1. clean GaAs(001)-β2(2×4), neutral Sb atom on As's site, slab model with a 2.55 nm² lateral cell: HSE06-D3(BJ)//r2SCAN+rVV10 (remark: r2SCAN+rVV10 missed its lab check) segregation energy from the seventh atomic layer to the top atomic layer (negative if favourable) -0.44 eV, segregation energy from the seventh atomic layer to the third atomic layer (a fourfold site) (negative if favourable) -0.30 eV, segregation energy from the seventh atomic layer to the third atomic layer (a threefold site next to one anion) (negative if favourable) -0.52 eV, segregation energy from the seventh atomic layer to the fifth atomic layer (negative if favourable) -0.14 eV
2. bare InP(001)(2×4) mixed-dimer surface, neutral N atom on P's site, slab model with a 2.77 nm² lateral cell: HSE06-D3(BJ)//r2SCAN+rVV10 (remark: r2SCAN+rVV10 missed its lab check; includes a rearrangement of the surface) segregation energy from the seventh atomic layer to the top atomic layer (negative if favourable) 0.24 eV